Calculated properties

Calculations on rhombohedral Gd2Mg2O5 (space group R-3m) with r²SCAN yield a maximum on-site magnetic moment of 6.80 Bohr magnetons, a spontaneous magnetization of 0.00 T and an energy of the lowest non-ferromagnetic order relative to the ferromagnetic state of -5 meV per magnetic atom.
With r²SCAN, we obtain for hexagonal FeRu (space group P-6m2) a maximum on-site magnetic moment of 2.90 Bohr magnetons, a spontaneous magnetization of 0.00 T, a spin polarization ratio at the Fermi energy (absolute value) of 0.00 % and an energy of the lowest non-ferromagnetic order relative to the ferromagnetic state of -267.3 meV per magnetic atom.
Calculations on trigonal Fe2Ni3O9Te (space group P3c1) with r²SCAN+U yield a maximum on-site magnetic moment of 3.98 Bohr magnetons, a spontaneous magnetization of 0.15 T and an energy of the lowest non-ferromagnetic order relative to the ferromagnetic state of -89 meV per magnetic atom.
Calculations on orthorhombic BCrMo2O6 (space group Pnma) with r²SCAN+U yield a maximum on-site magnetic moment of 2.35 Bohr magnetons, a spontaneous magnetization of 0.00 T and an energy of the lowest non-ferromagnetic order relative to the ferromagnetic state of -118 meV per magnetic atom.
Calculations on orthorhombic CaMoSrTe4 (space group Pnma) with r²SCAN yield a maximum on-site magnetic moment of 1.42 Bohr magnetons, a spontaneous magnetization of 0.00 T and an energy of the lowest non-ferromagnetic order relative to the ferromagnetic state of -9 meV per magnetic atom.
Calculations on trigonal AlB3Mo2O9 (space group P-3) with r²SCAN+U yield a maximum on-site magnetic moment of 1.87 Bohr magnetons, a spontaneous magnetization of 0.00 T and an energy of the lowest non-ferromagnetic order relative to the ferromagnetic state of -8 meV per magnetic atom.
With r²SCAN+rVV10, we obtain for BiNiO2F (space group P4mm) a maximum on-site magnetic moment of 1.59 Bohr magnetons, a spontaneous magnetization of 0.00 T and an energy of the lowest non-ferromagnetic order relative to the ferromagnetic state of -76 meV per magnetic atom.
Calculations on tetragonal CoPd8Se8 (space group P-4) with r²SCAN (remark: the magnetic order is undecided) yield a maximum on-site magnetic moment of 2.18 Bohr magnetons, a spontaneous magnetization of 0.00 T, a spin polarization ratio at the Fermi energy (absolute value) of 0.00 % and an energy of the lowest non-ferromagnetic order relative to the ferromagnetic state of -1.3 meV per magnetic atom.